| Formula | Space group | Case | Functional | Result | observed |
|---|---|---|---|---|---|
| monoclinic Ta$_{2}$SbO$_{7}$ | Cc | - | r2SCAN+rVV10 | density 8.08 g/cm³; energy above competing phases 18 meV/atom | - |
| zinc-blende CuBr | - | - | r2SCAN meta-GGA | density 5.28 g/cm³; energy above competing phases 48 meV/atom; cohesive energy 2.94 eV/atom | density = 5 g/cm³, cohesive energy = 132.8 kcal/mol |
| monoclinic Sn$_{3}$Co$_{3}$As$_{4}$ | P2$_{1}$/c | - | r2SCAN+rVV10 | density 7.86 g/cm³; energy above competing phases 36 meV/atom; cohesive energy 3.91 eV/atom; states at Fermi level 0.29 per eV per atom | - |
| hexagonal MgTe | P6$_{3}$/mmc | - | r2SCAN+rVV10 | density 4.01 g/cm³; energy above competing phases 85 meV/atom; cohesive energy 3.10 eV/atom | MgTe (phase not stated): density = 3.86 g/cm³, cohesive energy = 132 kcal/mol (four-coordinate structure) |
| rhombohedral HgCsTeO$_{3}$ | R$\bar{3}$m | - | r2SCAN meta-GGA | density 5.71 g/cm³; energy above competing phases 1 meV/atom; cohesive energy 3.17 eV/atom | - |
| InGeTe | R-3m | - | optB86b-vdW | density 5.54 g/cm³; energy above competing phases 33 meV/atom; states at Fermi level 0.03 per eV per atom | - |
| rhombohedral SnV$_{6}$La$_{12}$ | R$\bar{3}$ | nonmagnetic calculation | r2SCAN meta-GGA | density 6.20 g/cm³; cohesive energy 3.92 eV/atom; states at Fermi level 1.152 per eV per atom | - |
| rhombohedral ordered In$_{0.5}$Al$_{0.5}$Bi | R$\bar{3}$m | - | r2SCAN+rVV10 | density 6.57 g/cm³; energy above competing phases 104 meV/atom; cohesive energy 2.79 eV/atom; states at Fermi level 0.05 per eV per atom | - |